Simulation summary

* Gd4Au2O9 in Pbcn: r²SCAN shifted to the HSE06 gap photon energy hν at the 1 per micron onset of direct absorption 4.02 eV, calculated onset energy in excess of the band gap Eg 0.26 eV, photon energy hν at the 10 per micron onset of direct absorption 4.28 eV, direct optical absorption coefficient α at λ = 589 nm 0.00 per μm, photovoltaic efficiency limit of a 0.5 μm film from direct optical transitions 0.1 %